{"compound": "hexagonal IrRh2Sc3Sn3", "space_group": "P-62m, no. 189", "method": "PBEsol", "DOS within ~0.2 eV of E_F [states/eV per atom]": 0.663, "Hill-averaged shear modulus G_H [GPa]": 44.16, "Hill Young's modulus E_H [GPa]": 119.1, "stiffness matrix element C11 [GPa]": 216.6, "stiffness matrix element C12 [GPa]": 121.1, "stiffness matrix element C13 [GPa]": 111.7}
{"compound": "monoclinic Hf2RuSi2(010)", "space_group": "C2/m, no. 12", "system": "4.0 Å thick", "method": "PBEsol", "DOS within ~0.2 eV of E_F [states/eV per atom]": 0.812}
{"compound": "hexagonal CoIr(11-20)", "space_group": "P-6m2, no. 187", "system": "5.3 Å thick", "method": "PBEsol", "DOS within ~0.2 eV of E_F [states/eV per atom]": 1.396, "spin polarisation of the electronic states near the Fermi level [%]": -18.10, "maximum spin magnetic moment on a single atom [Bohr magnetons]": 1.823}
{"compound": "tetragonal As2PdY(100)", "space_group": "P4/nmm, no. 129", "system": "12.0 Å thick", "method": "HSE06", "DOS within ~0.2 eV of E_F [states/eV per atom]": 0.366}
{"compound": "WVO4", "space_group": "Pmn21", "system": "(100) surface, 7.0 Å film", "method": "r²SCAN", "DOS within ~0.2 eV of E_F [states/eV per atom]": 0.248, "spin polarisation of the electronic states near the Fermi level [%]": 92.12, "maximum spin magnetic moment on a single atom [Bohr magnetons]": 1.709}
{"compound": "tetragonal Co5Mn3Ni2(110)", "space_group": "P4/mmm, no. 123", "system": "5.2 Å thick", "method": "BEEF-vdW", "remark": "not the ground state", "DOS within ~0.2 eV of E_F [states/eV per atom]": 1.094, "spin polarisation of the electronic states near the Fermi level [%]": -56.14, "maximum spin magnetic moment on a single atom [Bohr magnetons]": 3.851}
{"compound": "monoclinic Au3BiSn2(010)", "space_group": "P2_1/m, no. 11", "system": "6.3 Å thick", "method": "PBEsol", "remark": "doubtful", "DOS within ~0.2 eV of E_F [states/eV per atom]": 0.422}
{"compound": "MgY2Sc", "system": "(110) film, about 7 Å thick, with Ag for the outermost Mg", "method": "mBEEF", "DOS within ~0.2 eV of E_F [states/eV per atom]": 1.456}
{"compound": "Nb2C", "space_group": "P-3m1", "system": "(11-20) surface, 4.7 Å film", "method": "PBEsol", "DOS within ~0.2 eV of E_F [states/eV per atom]": 0.846}
{"compound": "rhombohedral Au2Sn3", "space_group": "R-3c, no. 167", "method": "LDA", "DOS within ~0.2 eV of E_F [states/eV per atom]": 0.444}
{"compound": "orthorhombic nickel germanide(001)", "system": "8.6 Å thick", "method": "PBEsol", "DOS within ~0.2 eV of E_F [states/eV per atom]": 0.492}
{"compound": "W2PtPd3", "space_group": "Pmm2", "system": "(110) surface, 6.8 Å film", "method": "HSE06", "DOS within ~0.2 eV of E_F [states/eV per atom]": 0.535}
{"compound": "WRh3", "space_group": "I4/mmm", "system": "(100) surface, 5.7 Å film", "method": "HSE06", "DOS within ~0.2 eV of E_F [states/eV per atom]": 0.678}
{"compound": "tetragonal RhRuSi2Sr(100)", "space_group": "I-4m2, no. 119", "system": "8.3 Å thick", "method": "LDA", "DOS within ~0.2 eV of E_F [states/eV per atom]": 0.562}
{"compound": "cubic MoRuVW(110)", "space_group": "F-43m, no. 216", "system": "6.5 Å thick", "method": "r2SCAN+SOC", "DOS within ~0.2 eV of E_F [states/eV per atom]": 0.965}
{"compound": "Ca4PdAg", "space_group": "P4/mcc", "system": "(101) surface, 9.5 Å film", "method": "HSE06", "DOS within ~0.2 eV of E_F [states/eV per atom]": 0.543}
{"compound": "tetragonal CuHfSi2(100)", "space_group": "P4/nmm, no. 129", "system": "7.3 Å thick", "method": "LDA", "DOS within ~0.2 eV of E_F [states/eV per atom]": 0.561}
{"compound": "tetragonal Ca3Pd2", "space_group": "P4/mbm, no. 127", "method": "PBEsol", "DOS within ~0.2 eV of E_F [states/eV per atom]": 0.381, "Hill-averaged shear modulus G_H [GPa]": 23.16, "Hill Young's modulus E_H [GPa]": 59.85, "stiffness matrix element C11 [GPa]": 75.32, "stiffness matrix element C12 [GPa]": 36.41, "stiffness matrix element C13 [GPa]": 36.94}
{"compound": "cubic DyPd2Sn", "space_group": "Fm-3m, no. 225", "method": "r²SCAN", "DOS within ~0.2 eV of E_F [states/eV per atom]": 2.171, "average electron speed at the Fermi level [10⁵ m/s]": 1.319, "spin polarisation of the electronic states near the Fermi level [%]": -78.14, "maximum spin magnetic moment on a single atom [Bohr magnetons]": 4.844, "observed": "ordered moment 6.7 μB (L2_1 (Heusler), for Dy)"}
{"compound": "orthorhombic MgNiSi(010)", "space_group": "Pnma, no. 62", "system": "7.9 Å thick", "method": "TM", "DOS within ~0.2 eV of E_F [states/eV per atom]": 0.442}
{"compound": "TaNb6Mo2", "space_group": "C2/m", "system": "(100) surface, 19.5 Å film", "method": "r²SCAN", "DOS within ~0.2 eV of E_F [states/eV per atom]": 1.009}
{"compound": "orthorhombic NbSe5", "space_group": "Cmcm, no. 63", "system": "two-dimensional crystal, 3-layer", "method": "r2SCAN+D3(BJ)", "DOS within ~0.2 eV of E_F [states/eV per atom]": 0.305}
{"compound": "RhCo2Ni", "space_group": "P4mm", "method": "PBEsol", "DOS within ~0.2 eV of E_F [states/eV per atom]": 1.291, "average electron speed at the Fermi level [10⁵ m/s]": 2.858, "spin polarisation of the electronic states near the Fermi level [%]": -30.94, "Hill-averaged shear modulus G_H [GPa]": 121.9, "Hill Young's modulus E_H [GPa]": 313.0, "stiffness matrix element C11 [GPa]": 430.3}
{"compound": "tetragonal GeLaTi(100)", "space_group": "P4/nmm, no. 129", "system": "6.2 Å thick", "method": "HSE12s", "DOS within ~0.2 eV of E_F [states/eV per atom]": 0.550, "spin polarisation of the electronic states near the Fermi level [%]": -21.14, "maximum spin magnetic moment on a single atom [Bohr magnetons]": 1.179}